Relaxed structures from a DFT study of an N vacancy near the interface of Si3N4 on the polar faces of GaN

They can include metastable forms and reference structures, such as a clean host or a free molecule. Learned potentials proposed many of the starting structures, and made any amorphous part.

A periodic cell (Ga75H21N145Si50, charge +2, net moment 1 μB), relaxed in r2SCAN:
291
Lattice="11.4786 0 0 -0.4415 11.4701 0 -0.2932 -0.2245 23.9293" pbc="T T T"
H 7.197 10.316 0.04
N 10.165 1.222 0.456
N 0.028 6.608 0.562
N 9.183 4.39 0.701
N 1.69 0.425 0.849
N 6.995 1.958 0.802
N 0.763 3.553 0.849
N 6.13 4.977 0.777
N 2.167 8.85 0.842
N 10.542 9.625 0.784
N 4.311 11.088 0.823
N 3.84 2.708 0.859
N 3.055 5.772 0.87
N 8.303 7.35 0.93
N 5.261 8.075 0.901
N 7.415 10.401 1.022
Ga 8.739 2.491 1.256
Ga 10.132 7.832 1.348
Ga 9.233 10.962 1.31
Ga 0.405 1.668 1.365
Ga 5.695 3.166 1.412
Ga 10.949 4.862 1.428
Ga 4.749 6.259 1.416
Ga 1.781 7.024 1.368
Ga 0.841 10.175 1.386
Ga 6.534 0.274 1.472
Ga 3.372 0.897 1.47
Ga 2.582 4.083 1.468
Ga 7.847 5.557 1.459
Ga 3.914 9.329 1.506
Ga 6.997 8.609 1.557
N 0.353 1.74 3.341
N 8.792 2.506 3.271
N 10.963 4.833 3.346
N 10.102 7.847 3.314
N 9.217 10.936 3.294
N 6.53 0.2 3.42
N 3.468 0.949 3.421
N 5.652 3.263 3.371
N 2.566 4.006 3.412
N 7.871 5.551 3.379
N 4.809 6.32 3.39
N 1.687 7.091 3.359
N 3.903 9.363 3.427
N 0.812 10.122 3.368
N 6.996 8.613 3.464
Ga 1.674 0.45 3.981
Ga 10.085 1.237 3.977
Ga 7.011 2.003 3.955
Ga 3.898 2.741 4.016
Ga 0.797 3.511 3.985
Ga 9.204 4.27 3.973
Ga 6.1 5.034 4.01
Ga 3.019 5.81 3.975
Ga -0.058 6.603 4.011
Ga 8.345 7.335 4.005
Ga 2.115 8.861 4.019
Ga 10.525 9.648 3.965
Ga 7.456 10.426 3.995
Ga 5.227 8.085 4.053
Ga 4.34 11.157 4.053
N 10.081 1.234 5.942
N 7 2.001 5.928
N 0.798 3.521 5.943
N 9.203 4.287 5.926
N 8.332 7.35 5.949
N 10.521 9.656 5.935
N 1.676 0.462 5.967
N 3.896 2.756 5.971
N 6.109 5.045 5.955
N 3.012 5.816 5.952
N -0.076 6.591 5.969
N 5.22 8.105 5.995
N 2.122 8.879 5.986
N 7.45 10.42 5.951
N 4.337 11.164 6.008
Ga 6.564 0.221 6.569
Ga 3.439 0.981 6.586
Ga 0.361 1.748 6.593
Ga 8.758 2.507 6.564
Ga 5.668 3.26 6.57
Ga 2.563 4.03 6.571
Ga 10.963 4.791 6.572
Ga 7.877 5.563 6.554
Ga 4.78 6.307 6.58
Ga 1.699 7.086 6.58
Ga 10.084 7.886 6.579
Ga 7.002 8.633 6.559
Ga 3.891 9.375 6.592
Ga 0.796 10.156 6.597
Ga 9.207 10.927 6.587
N 6.552 0.216 8.539
N 8.754 2.52 8.518
N 5.659 3.266 8.53
N 2.557 4.032 8.536
N 10.969 4.797 8.529
N 7.869 5.584 8.499
N 4.782 6.306 8.534
N 10.08 7.921 8.532
N 6.989 8.643 8.508
N 3.438 0.992 8.553
N 0.367 1.757 8.569
N 1.697 7.095 8.563
N 3.881 9.367 8.573
N 0.809 10.151 8.618
N 9.206 10.936 8.551
Ga 6.995 2.011 9.144
Ga 9.183 4.314 9.126
Ga 6.124 5.043 9.148
Ga -0.109 6.604 9.096
Ga 8.314 7.367 9.123
Ga 5.245 8.085 9.118
Ga 2.126 8.861 9.134
Ga 4.327 11.177 9.096
Ga 1.682 0.487 9.198
Ga 10.07 1.254 9.176
Ga 3.892 2.785 9.163
Ga 0.814 3.539 9.22
Ga 3.022 5.795 9.161
Ga 10.503 9.686 9.248
Ga 7.442 10.409 9.158
N -0.148 6.637 11.011
N 8.318 7.396 11.046
N 10.057 1.282 11.121
N 6.996 2.012 11.106
N 3.893 2.786 11.143
N 9.157 4.354 11.06
N 6.119 5.03 11.106
N 3.016 5.783 11.107
N 5.253 8.068 11.06
N 7.424 10.411 11.13
N 4.293 11.156 11.05
N 1.695 0.501 11.18
N 0.811 3.572 11.231
N 10.498 9.763 11.268
N 2.168 8.811 11.516
Ga 6.516 0.218 11.626
Ga 3.473 0.997 11.64
Ga 8.759 2.585 11.718
Ga 5.677 3.26 11.735
Ga 10.902 4.873 11.661
Ga 7.848 5.646 11.745
Ga 4.785 6.289 11.717
Ga 1.587 6.882 11.687
Ga 10.049 7.921 11.749
Ga 6.996 8.612 11.726
Ga 4.045 9.377 11.671
Ga 0.324 1.775 11.837
Ga 9.105 11.047 11.85
Ga 2.595 4.054 11.92
Ga 0.78 10.255 11.897
H 3.848 1.194 13.409
H 0.281 1.519 13.373
Si 2.2 8.59 13.431
N 6.165 0.114 13.455
N 8.912 2.942 13.587
N 10.748 5.223 13.59
N 4.97 6.176 13.619
N 1.302 7.183 13.62
N 9.925 7.851 13.645
N 6.913 8.333 13.627
N 8.036 5.787 13.672
N 3.983 8.8 13.7
N 5.543 3.129 13.788
N 2.964 4.311 13.782
N 1.419 10.031 13.758
N 9.056 0.033 13.862
H -0.049 4.565 14.007
H 6.521 3.252 14.074
Si 9.11 4.578 14.12
Si 8.326 7.445 14.199
Si 5.397 7.695 14.243
H 4.089 9.669 14.24
Si 5.194 1.293 14.266
Si 4.578 4.678 14.328
Si -0.281 6.871 14.268
H 0.497 2.679 14.447
H 9.306 10.96 14.429
Si 6.984 11.206 14.531
Si 8.909 1.704 14.767
N 0.576 3.442 15.124
Si 2.184 3.963 15.255
Si 0.884 10.495 15.262
N 7.358 1.331 15.417
N 1.57 0.683 15.584
N 10.671 10.588 15.696
N 4.719 0.579 15.787
N 3.303 2.724 15.807
N 9.222 4.29 15.779
N 10.201 1.811 15.92
N 5.554 7.828 15.942
N 8.382 7.884 15.898
N -0.41 6.795 16.018
N 6.736 10.379 15.969
N 4.774 4.767 16.063
Si 10.667 3.451 16.178
Si -0.053 0.727 16.335
Si 3.065 1.142 16.271
H 9.072 5.065 16.415
N 2.029 5.331 16.401
Si 6.96 8.745 16.456
Si 6.432 0.52 16.687
N 1.264 9.679 16.805
Si 4.533 3.251 16.887
Si 9.745 7.57 16.915
Si 4.342 7.998 17.137
Si 3.543 5.352 17.222
Si 0.533 5.777 17.161
Si -0.359 10.08 17.296
N 5.76 2.165 17.583
N -0.346 4.207 17.608
H 6.59 2.757 17.71
N 4.053 9.552 17.66
H 6.817 6.011 17.828
N 2.725 1.293 17.938
Si 2.458 9.128 17.857
N -0.058 0.211 18.036
N 10.262 8.869 17.994
N 9.396 6.384 18.086
N 3.574 3.919 18.163
N 4.187 6.599 18.159
N 7.043 8.814 18.171
N 7.112 0.294 18.315
H 2.298 0.507 18.409
N 0.623 6.737 18.614
H 8.767 2.06 18.759
Si 7.925 5.954 18.794
Si 2.728 2.681 18.946
Si 7.426 10.354 18.937
Si 10.095 3.852 19.041
N 9.725 2.164 19.081
Si 5.966 1.182 19.299
N 8.356 4.376 19.33
Si 10.424 0.636 19.44
Si 10.57 6.477 19.368
N 1.995 8.83 19.516
N 9.028 10.638 19.563
Si 6.507 8.123 19.731
Si 10.135 9.263 19.72
Si 4.294 6.248 19.895
N 5.022 -0.117 20.016
N 1.34 2.991 19.957
Si 1.575 7.221 20.038
N 3.846 2.249 20.148
N 10.943 4.942 20.074
N 5.441 4.874 20.205
N 7.503 6.841 20.236
N 2.573 5.823 20.3
N 9.919 7.717 20.34
N 4.903 7.908 20.321
N 6.41 2.478 20.364
N 6.664 9.742 20.355
N 2.159 0.282 20.537
Si 7.129 4.04 20.471
Si 1.134 4.609 20.625
Si 1.68 10.041 20.747
Si 3.794 0.693 20.841
Si 4.902 3.344 20.788
N -0.063 9.857 20.775
Si 4.797 9.691 20.872
Si 1.153 1.578 21.071
N 11.014 0.929 21.155
H -0.442 10.688 21.245
Si 8.703 7.33 21.485
N 0.703 7.326 21.63
H 0.171 8.199 21.594
N 3.151 9.866 21.762
Si 7.287 10.062 21.954
N 8.38 0.259 22.172
N 7.367 4.284 22.197
N 0.773 4.794 22.331
N 8.221 8.703 22.338
N 4.52 3.621 22.436
N 9.547 5.986 22.377
N 4.102 0.924 22.507
Si 9.817 1.24 22.517
N 10.122 3.01 22.535
N 5.553 10.118 22.455
H 7.595 0.776 22.589
N 1.69 2.282 22.551
H 5.498 6.111 22.574
Si -0.169 6.196 22.68
Si 8.974 4.367 22.859
Si 5.787 4.715 22.962
Si 4.077 10.817 23.013
Si 3.435 2.389 23.071
Si 0.384 3.324 23.058
H 1.939 8.622 23.75
H 10.184 9.382 23.692
H 7.957 7.29 23.848
H 5.001 7.909 23.811

A periodic cell (Ga75H21N145Si50, charge +3), relaxed in r2SCAN:
291
Lattice="11.4786 0 0 -0.4415 11.4701 0 -0.2932 -0.2245 23.9293" pbc="T T T"
H 7.196 10.313 0.035
N 10.159 1.213 0.442
N 0.025 6.605 0.561
N 9.178 4.388 0.701
N 1.688 0.419 0.828
N 6.988 1.954 0.78
N 6.116 4.968 0.77
N 3.049 5.769 0.845
N 2.165 8.848 0.843
N 10.539 9.621 0.782
N 4.308 11.095 0.829
N 3.833 2.703 0.857
N 0.755 3.548 0.852
N 8.297 7.344 0.924
N 5.256 8.072 0.899
N 7.412 10.397 1.016
Ga 8.727 2.487 1.269
Ga 9.231 10.954 1.321
Ga 0.403 1.658 1.373
Ga 5.692 3.157 1.427
Ga 10.944 4.857 1.444
Ga 4.735 6.258 1.427
Ga 1.784 7.021 1.38
Ga 10.125 7.832 1.36
Ga 0.839 10.173 1.397
Ga 6.54 0.276 1.486
Ga 3.357 0.894 1.491
Ga 2.578 4.088 1.478
Ga 7.836 5.554 1.466
Ga 3.911 9.325 1.515
Ga 6.992 8.605 1.564
N 0.35 1.738 3.338
N 8.787 2.505 3.269
N 10.959 4.832 3.349
N 10.098 7.845 3.312
N 9.213 10.936 3.291
N 6.53 0.202 3.42
N 3.463 0.95 3.424
N 5.649 3.259 3.373
N 2.564 4.007 3.411
N 7.865 5.549 3.377
N 4.804 6.318 3.386
N 1.685 7.088 3.354
N 3.903 9.365 3.424
N 0.808 10.124 3.364
N 6.995 8.612 3.462
Ga 1.67 0.448 3.998
Ga 10.082 1.236 3.984
Ga 7.008 2.001 3.973
Ga 3.894 2.74 4.03
Ga 0.795 3.51 3.995
Ga 9.2 4.27 3.983
Ga 6.094 5.034 4.02
Ga 3.016 5.811 3.992
Ga -0.059 6.604 4.019
Ga 8.342 7.335 4.014
Ga 2.113 8.861 4.023
Ga 10.523 9.646 3.972
Ga 7.453 10.424 4.007
Ga 5.224 8.084 4.06
Ga 4.338 11.158 4.062
N 10.08 1.236 5.942
N 7 2.001 5.934
N 0.798 3.525 5.945
N 9.203 4.288 5.929
N 10.516 9.657 5.931
N 1.676 0.467 5.968
N 3.894 2.757 5.978
N 6.107 5.046 5.958
N 3.013 5.819 5.952
N -0.077 6.594 5.965
N 8.33 7.352 5.951
N 5.22 8.106 5.991
N 2.121 8.882 5.971
N 7.447 10.422 5.954
N 4.336 11.168 6.005
Ga 6.559 0.22 6.582
Ga 3.44 0.979 6.6
Ga 0.362 1.751 6.597
Ga 8.758 2.509 6.573
Ga 5.667 3.262 6.579
Ga 2.563 4.037 6.582
Ga 10.965 4.799 6.58
Ga 7.875 5.566 6.56
Ga 4.779 6.313 6.59
Ga 1.699 7.096 6.589
Ga 10.084 7.887 6.585
Ga 6.998 8.634 6.568
Ga 3.887 9.376 6.598
Ga 0.796 10.154 6.601
Ga 9.206 10.927 6.592
N 6.549 0.217 8.549
N 8.754 2.524 8.524
N 5.661 3.266 8.533
N 2.563 4.042 8.545
N 10.973 4.808 8.537
N 7.87 5.587 8.502
N 4.784 6.314 8.54
N 1.7 7.105 8.543
N 10.079 7.92 8.537
N 6.989 8.646 8.514
N 3.884 9.371 8.547
N 3.441 0.99 8.571
N 0.368 1.766 8.569
N 0.802 10.158 8.584
N 9.203 10.941 8.554
Ga 9.188 4.321 9.124
Ga 6.121 5.047 9.145
Ga -0.088 6.619 9.102
Ga 8.312 7.372 9.127
Ga 5.234 8.103 9.13
Ga 4.328 11.155 9.114
Ga 1.67 0.476 9.186
Ga 10.074 1.259 9.173
Ga 6.995 2.01 9.15
Ga 3.893 2.791 9.161
Ga 0.819 3.546 9.22
Ga 3.017 5.819 9.165
Ga 2.13 8.877 9.196
Ga 10.513 9.691 9.233
Ga 7.44 10.412 9.163
N -0.117 6.658 11.031
N 10.068 1.288 11.12
N 7 2.005 11.116
N 9.172 4.362 11.06
N 6.122 5.021 11.101
N 3.014 5.822 11.12
N 8.312 7.399 11.056
N 5.248 8.086 11.07
N 7.427 10.419 11.14
N 4.294 11.131 11.082
N 1.681 0.486 11.186
N 3.891 2.791 11.154
N 0.823 3.576 11.234
N 2.135 8.864 11.199
N 10.504 9.762 11.265
Ga 6.508 0.208 11.642
Ga 3.462 0.986 11.565
Ga 10.927 4.89 11.639
Ga 8.768 2.587 11.703
Ga 5.681 3.255 11.728
Ga 7.848 5.641 11.728
Ga 4.796 6.3 11.713
Ga 1.63 7.017 11.672
Ga 10.05 7.928 11.729
Ga 6.985 8.625 11.729
Ga 3.969 9.335 11.74
Ga 0.337 1.773 11.833
Ga 0.836 10.18 11.836
Ga 9.12 11.047 11.824
Ga 2.599 4.091 11.905
H 3.796 1.172 13.448
H 0.294 1.558 13.382
N 6.188 0.158 13.491
N 8.939 2.944 13.576
N 10.762 5.222 13.581
N 5.079 6.128 13.604
N 9.933 7.849 13.641
N 6.921 8.341 13.65
N 8.054 5.775 13.663
N 1.326 7.154 13.666
N 3.96 8.65 13.655
N 5.539 3.091 13.816
N 3.005 4.329 13.778
Si 2.309 8.496 13.772
N 1.438 9.936 13.754
N 9.067 0.057 13.857
H -0.021 4.576 13.98
H 6.526 3.176 14.085
Si 9.131 4.572 14.101
Si 5.121 1.265 14.24
Si -0.283 6.86 14.247
Si 8.332 7.423 14.16
Si 5.353 7.7 14.195
Si 4.629 4.674 14.307
H 0.547 2.726 14.427
H 9.312 10.97 14.406
Si 7.007 11.251 14.55
Si 8.958 1.715 14.75
N 0.628 3.467 15.133
Si 2.226 4.011 15.239
Si 0.871 10.485 15.202
N 7.446 1.353 15.468
N 1.609 0.646 15.585
N 10.671 10.605 15.653
N 4.737 0.586 15.837
N 3.331 2.757 15.814
N 9.258 4.295 15.769
N 10.256 1.832 15.899
N 5.598 7.814 15.906
N 8.424 7.856 15.89
N -0.385 6.784 16.016
N 6.798 10.396 15.992
N 4.8 4.819 16.063
Si 10.707 3.469 16.16
Si -0.024 0.739 16.305
Si 3.076 1.179 16.271
Si 7.014 8.743 16.292
H 9.092 5.068 16.398
N 2.074 5.398 16.4
H 3.992 9.974 16.618
Si 6.453 0.653 16.691
N 1.201 9.616 16.798
Si 4.562 3.312 16.869
Si 9.768 7.526 16.895
Si 3.59 5.412 17.206
Si 0.561 5.781 17.155
Si -0.44 10.079 17.247
Si 4.958 8.039 17.439
N 3.847 9.329 17.401
N 5.782 2.245 17.565
N -0.303 4.211 17.604
H 6.592 2.844 17.764
H 6.843 5.948 17.809
N 2.661 1.319 17.921
Si 2.292 9.146 17.932
N -0.067 0.192 18.009
N 10.203 8.861 17.962
N 9.412 6.365 18.089
N 6.621 8.707 18.098
N 3.599 3.97 18.164
N 4.189 6.685 18.182
N 6.98 0.305 18.33
H 2.067 0.606 18.326
N 0.645 6.78 18.607
H 8.732 2.102 18.834
Si 7.94 5.921 18.787
Si 2.775 2.697 18.925
Si 7.294 10.374 18.913
N 9.727 2.166 19.026
Si 10.119 3.852 19.018
Si 5.816 1.227 19.316
Si 10.385 0.626 19.395
N 8.383 4.365 19.351
Si 10.589 6.471 19.367
N 8.947 10.619 19.471
N 2.051 8.823 19.563
Si 10.088 9.252 19.687
Si 6.48 8.074 19.839
Si 4.283 6.209 19.923
N 4.016 2.147 19.999
N 1.444 2.991 19.995
N 4.52 11.26 19.996
N 10.987 4.935 20.054
Si 1.573 7.202 20.072
N 5.444 4.86 20.193
N 7.52 6.825 20.223
N 2.577 5.816 20.306
N 9.919 7.709 20.328
N 6.661 9.706 20.345
N 6.447 2.461 20.384
N 4.869 7.886 20.371
N 2.135 0.282 20.537
Si 7.161 4.013 20.492
Si 1.157 4.595 20.648
N -0.093 9.862 20.715
Si 3.774 0.644 20.836
Si 4.933 3.321 20.789
Si 1.649 10.051 20.788
Si 4.742 9.672 20.916
N 10.983 0.917 21.114
Si 1.13 1.57 21.074
H -0.471 10.706 21.173
Si 8.724 7.315 21.494
N 0.699 7.324 21.631
H 0.147 8.183 21.585
N 3.111 9.859 21.801
Si 7.278 10.064 21.956
N 8.365 0.251 22.155
N 7.358 4.292 22.204
N 0.777 4.784 22.336
N 8.206 8.694 22.305
N 4.481 3.608 22.405
N 9.556 5.973 22.363
N 5.534 10.119 22.443
N 4.093 0.926 22.483
Si 9.801 1.233 22.529
N 10.116 3.004 22.52
H 7.581 0.769 22.578
N 1.666 2.26 22.556
H 5.462 6.091 22.557
Si -0.165 6.183 22.705
Si 8.969 4.359 22.873
Si 5.763 4.705 22.967
Si 4.064 10.828 23.04
Si 3.412 2.377 23.083
Si 0.372 3.315 23.071
H 10.191 9.385 23.691
H 7.945 7.274 23.845
H 4.993 7.899 23.809
H 1.939 8.621 23.752

A periodic cell (Ga75H21N145Si50, charge +2, net moment 1 μB), relaxed in r2SCAN:
291
Lattice="11.4786 0 0 -0.4415 11.4701 0 -0.2932 -0.2245 23.9293" pbc="T T T"
H 7.271 10.318 0.012
N 10.142 1.223 0.442
N 0.007 6.631 0.569
N 9.174 4.404 0.707
N 1.676 0.43 0.842
N 6.98 1.973 0.79
N 6.124 4.991 0.798
N 2.157 8.858 0.838
N 10.529 9.635 0.787
N 4.293 11.104 0.787
N 3.82 2.711 0.868
N 0.742 3.562 0.865
N 3.046 5.779 0.859
N 8.294 7.361 0.933
N 5.251 8.085 0.897
N 7.41 10.408 1.006
Ga 8.725 2.497 1.259
Ga 9.224 10.97 1.323
Ga 6.527 0.279 1.448
Ga 0.388 1.668 1.37
Ga 5.68 3.167 1.429
Ga 10.936 4.877 1.445
Ga 4.733 6.273 1.434
Ga 1.773 7.032 1.372
Ga 10.119 7.848 1.367
Ga 0.831 10.182 1.393
Ga 3.355 0.899 1.479
Ga 2.568 4.093 1.48
Ga 7.844 5.571 1.48
Ga 3.906 9.346 1.495
Ga 6.988 8.622 1.557
N 0.349 1.74 3.342
N 8.788 2.508 3.271
N 10.099 7.853 3.324
N 9.215 10.94 3.3
N 6.529 0.203 3.4
N 3.466 0.95 3.421
N 5.649 3.265 3.378
N 2.564 4.011 3.416
N 10.959 4.838 3.357
N 7.869 5.556 3.392
N 4.805 6.324 3.397
N 1.687 7.094 3.36
N 3.903 9.37 3.416
N 0.81 10.124 3.369
N 6.994 8.618 3.462
Ga 1.673 0.451 3.993
Ga 10.082 1.24 3.989
Ga 7.008 2 3.963
Ga 3.896 2.741 4.028
Ga 0.796 3.511 3.995
Ga 9.201 4.27 3.988
Ga 6.097 5.035 4.024
Ga 3.017 5.812 3.993
Ga -0.057 6.608 4.023
Ga 8.342 7.342 4.02
Ga 2.119 8.866 4.024
Ga 10.525 9.653 3.978
Ga 7.451 10.432 4.002
Ga 5.224 8.092 4.061
Ga 4.343 11.161 4.057
N 7.005 1.997 5.932
N 0.808 3.515 5.947
N 9.209 4.281 5.936
N 10.528 9.655 5.943
N 1.685 0.459 5.969
N 10.086 1.231 5.95
N 3.905 2.753 5.974
N 6.115 5.04 5.964
N 3.02 5.811 5.961
N -0.066 6.589 5.975
N 8.338 7.35 5.959
N 5.226 8.105 6.001
N 2.134 8.878 5.986
N 7.452 10.421 5.955
N 4.347 11.162 6.006
Ga 6.567 0.22 6.592
Ga 3.45 0.977 6.6
Ga 0.37 1.741 6.604
Ga 8.76 2.501 6.583
Ga 5.674 3.253 6.591
Ga 2.574 4.021 6.59
Ga 10.975 4.786 6.578
Ga 7.882 5.56 6.566
Ga 4.79 6.304 6.593
Ga 1.712 7.086 6.59
Ga 10.094 7.884 6.589
Ga 7.008 8.636 6.573
Ga 3.9 9.379 6.61
Ga 0.807 10.153 6.609
Ga 9.21 10.923 6.599
N 8.763 2.508 8.537
N 5.673 3.253 8.546
N 2.579 4.015 8.549
N 10.991 4.786 8.53
N 7.883 5.575 8.508
N 4.802 6.296 8.543
N 10.102 7.91 8.539
N 7.007 8.642 8.52
N 6.56 0.214 8.557
N 3.457 0.985 8.55
N 0.382 1.742 8.571
N 1.722 7.088 8.566
N 3.901 9.369 8.587
N 0.828 10.142 8.618
N 9.211 10.922 8.561
Ga 9.205 4.306 9.127
Ga -0.081 6.591 9.096
Ga 8.332 7.36 9.124
Ga 5.261 8.078 9.126
Ga 2.147 8.856 9.149
Ga 4.334 11.185 9.149
Ga 1.714 0.479 9.221
Ga 10.089 1.238 9.181
Ga 7.003 2.002 9.186
Ga 3.91 2.76 9.21
Ga 0.834 3.519 9.228
Ga 6.139 5.026 9.166
Ga 3.042 5.78 9.169
Ga 7.443 10.412 9.188
Ga 10.525 9.682 9.251
N -0.1 6.615 11.01
N 8.352 7.383 11.045
N 10.075 1.252 11.124
N 9.198 4.345 11.056
N 6.148 5.011 11.127
N 3.046 5.763 11.111
N 5.284 8.052 11.064
N 4.304 11.164 11.085
N 1.725 0.486 11.164
N 7.011 2.007 11.161
N 3.922 2.76 11.168
N 0.837 3.54 11.237
N 7.418 10.416 11.168
N 10.527 9.749 11.27
N 2.211 8.796 11.514
Ga 6.495 0.223 11.718
Ga 8.795 2.572 11.705
Ga 10.948 4.851 11.66
Ga 7.884 5.626 11.734
Ga 4.811 6.275 11.719
Ga 1.63 6.871 11.697
Ga 10.098 7.903 11.722
Ga 7.027 8.599 11.724
Ga 4.085 9.377 11.657
Ga 0.357 1.73 11.831
Ga 5.677 3.248 11.79
Ga 3.474 0.984 11.867
Ga 2.629 4.024 11.917
Ga 0.82 10.257 11.898
Ga 9.12 11.021 11.851
H 3.59 1.106 13.429
H 0.3 1.422 13.361
Si 2.268 8.59 13.427
N 6.123 0.134 13.555
N 9.068 2.925 13.552
N 10.84 5.207 13.602
N 4.982 6.174 13.62
N 1.372 7.186 13.631
N 10.002 7.815 13.609
N 6.98 8.277 13.615
N 8.111 5.745 13.661
N 4.051 8.785 13.729
N 2.954 4.303 13.786
N 1.496 10.034 13.75
N 9.068 -0.014 13.932
N 5.597 3.218 13.932
H 0.026 4.527 14.007
H 6.565 3.509 14.123
Si 9.208 4.551 14.098
Si 8.411 7.404 14.145
Si 5.462 7.668 14.247
H 4.176 9.703 14.175
Si -0.207 6.857 14.266
H 0.479 2.537 14.447
Si 4.529 4.732 14.388
H 9.337 10.911 14.459
Si 5.705 1.446 14.646
Si 6.987 11.244 14.596
Si 8.941 1.705 14.734
N 0.576 3.304 15.115
Si 2.16 3.896 15.232
N 7.351 1.429 15.305
Si 1.028 10.487 15.274
N 1.642 0.676 15.643
N 10.818 10.509 15.73
N 9.262 4.237 15.755
N 8.529 7.889 15.833
N 4.723 0.553 15.934
N 3.391 2.826 15.884
N 5.754 7.707 15.945
N 6.607 10.239 15.887
N 10.195 1.72 15.957
N -0.392 6.787 16.02
N 4.632 5.005 16.137
Si 10.68 3.364 16.181
Si 3.094 1.249 16.337
N 1.842 5.265 16.283
Si -0.01 0.662 16.35
H 9.09 4.998 16.4
Si 7.131 8.675 16.356
N 1.463 9.595 16.791
Si 9.814 7.567 16.911
Si 5.297 10.918 16.899
H 6.383 2.245 17.122
Si 4.483 3.522 17.052
Si 3.271 5.601 17.11
Si 0.448 5.716 17.155
Si -0.165 10.013 17.32
Si 4.885 7.954 17.368
N 3.329 7.259 17.522
N 4.274 9.591 17.484
N 11.093 4.16 17.62
N 5.637 2.491 17.779
H 6.844 5.938 17.769
Si 2.661 8.914 17.801
N 2.603 1.494 17.957
N 10.371 8.838 17.991
N 0.012 0.152 18.061
N 9.409 6.38 18.078
N 7.163 8.832 18.078
N 6.842 0.161 18.178
N 3.411 4.235 18.227
H 2.042 0.764 18.38
H 8.855 2.02 18.501
N 0.643 6.652 18.656
Si 7.93 5.917 18.766
Si 7.361 10.381 18.885
N 9.709 2.119 19.049
Si 2.658 2.877 18.962
Si 10.065 3.818 19.046
Si 5.89 1.306 19.148
N 8.347 4.355 19.344
Si 10.425 0.607 19.422
Si 10.555 6.476 19.389
N 2.083 8.846 19.462
N 8.971 10.642 19.512
Si 6.414 8.049 19.572
Si 10.102 9.263 19.668
N 4.939 -0.036 19.94
N 1.272 3.041 19.999
Si 1.602 7.249 20.032
N 3.795 2.355 20.124
N 10.866 4.931 20.099
N 7.457 6.832 20.17
N 5.428 4.858 20.273
N 9.872 7.731 20.324
N 4.829 7.826 20.318
N 6.551 9.688 20.259
N 6.403 2.438 20.417
N 2.606 5.882 20.427
Si 4.308 6.174 20.429
N 2.116 0.327 20.517
Si 7.144 3.987 20.488
Si 1.022 4.618 20.677
N -0.063 9.863 20.677
Si 1.681 10.077 20.659
Si 3.739 0.777 20.783
Si 4.917 3.306 20.843
Si 4.76 9.805 20.824
N 10.979 0.925 21.147
Si 1.109 1.598 21.079
H -0.443 10.661 21.2
Si 8.637 7.338 21.442
H 0.13 8.214 21.545
N 0.667 7.345 21.603
N 3.127 9.896 21.713
Si 7.225 10.059 21.876
N 8.348 0.245 22.128
N 7.348 4.29 22.211
N 8.143 8.707 22.286
N 0.719 4.823 22.367
N 9.505 6.014 22.375
N 5.518 10.181 22.393
H 7.55 0.772 22.503
N 4.062 0.961 22.462
Si 9.78 1.234 22.504
N 10.095 3.015 22.532
N 4.507 3.627 22.472
N 1.653 2.304 22.561
H 5.437 6.093 22.581
Si -0.214 6.237 22.693
Si 8.96 4.385 22.871
Si 5.783 4.695 23
Si 4.039 10.855 22.976
Si 3.396 2.399 23.085
Si 0.345 3.334 23.081
H 1.92 8.632 23.745
H 10.178 9.394 23.695
H 7.955 7.28 23.85
H 4.994 7.915 23.807
